Simulation summary

[GGA-PBEsol] monoclinic Ba3Ca3Se5S (#8): bulk elastic modulus = 46 GPa
[r2SCAN+D3(BJ)-ATM] Li2InGaS4 (I-4): electron effective mass = 0.35 m_0
[GGA-PBEsol] monoclinic Cu2B2STeSe2 (#5): longitudinal wave speed cL in a polycrystal = 5.442 km/s, S-wave velocity of the polycrystalline material = 3.026 km/s, Debye temperature from elastic wave velocities = 391.4 K
[HSE] tetragonal CaAuZn2Si (#107): elastic constant C33 = 130.1 GPa, elastic constant C44 = 32.00 GPa, VRH Poisson's ratio = 0.302, longitudinal wave speed cL in a polycrystal = 4.237 km/s, S-wave velocity of the polycrystalline material = 2.258 km/s, Debye temperature from elastic wave velocities = 280.9 K
[r2SCAN+D4] KRbCl2F2 (Cmcm): relative permittivity εr (electronic contribution, averaged over directions) = 2.524, isotropically averaged refractive index n(λ → ∞) = 1.589
[r²SCAN] Hg2SnPbAs4 (I-42m): softest optical mode frequency at q = 0 (negative if unstable) = 11.00 cm⁻¹
[GGA-PBEsol] AgZnVSO3 (P1) (remark: doubtful): direction-averaged hole mass mh (harmonic mean) = 1.436 m_0, Γ-point frequency of the computational cell's topmost phonon branch = 853.8 cm⁻¹
[HSE] trigonal InGa5Bi6 (#156): volume per atom = 33.1 Å^3/atom
[GGA-PBEsol] orthorhombic LaScC (#59): softest optical mode frequency at q = 0 (negative if unstable) = 69.39 cm⁻¹, electron-phonon interaction constant lambda = 0.790, electron mean free path at 300 K = 2.053 nm
[r²SCAN] rhombohedral Cd2Zn3S3Se2 (#160): electron effective mass = 0.15 m_0
[GGA-PBEsol] tetragonal Ti4NbCo5 (#123): density of states within about 0.2 eV of the Fermi energy = 0.969 states/eV per atom, degree of spin polarisation around EF = 14.98 %, largest atomic spin magnetic moment = 0.815 Bohr magnetons
[LC-ωPBE] tetragonal Cu2GaBS4 (#82), +4.5% uniaxial deformation along [100]: volume per atom = 16.2 Å^3/atom